Formula; Case; Theory; Remark; Result
amorphous SiO2 with 4.1 OH per nm², carrying the product of O-H* + MoCp2H2 → O-MoH(C5H5)2* + H2; reaction MoH(C5H5)2* + H2 → MoH2(C5H5)* + CpH, 1.45 nm² cell, gas at 10 Pa; transition-state theory on ωB97M-V//r²SCAN+rVV10; "not checked against measurements; from a constrained structure, not a true saddle; one patch of a glass that a learned potential made; the precursor's own reaction is doubtful; the slab has a lower form; with estimated vibrations"; "Arrhenius activation energy referenced to the adsorbed state at 250 °C 2.28 eV; log10(k/s⁻¹) from the adsorbed state at 250 °C -10.5; lg of the reactive collision probability at the surface at 250 °C -23.1"
non-crystalline Si3N4 with 4.3 surface NH2 and 4.3 surface NH per square nanometer; "reaction [C4H10N]H* + RuO4 → [C4H10N]ORuO2(OH)* at a full inhibitor layer of butylamine (bound by BuNH2 → C4H11N*; 1.7 per nm²), 1.16 nm² cell, gas at 10 Pa"; transition-state theory on HSE06-D3(BJ)//r²SCAN+rVV10; "not checked against measurements; its edge-sharing tetrahedra may be unusually reactive; its electronic state is in doubt; one patch of a glass that a learned potential made; the adsorbed precursor is ionized, so this holds only at about one per cell; the slab has a lower form; with estimated vibrations"; "Arrhenius activation energy referenced to the adsorbed state at 250 °C 0.88 eV; log10(k/s⁻¹) from the adsorbed state at 250 °C 2.8"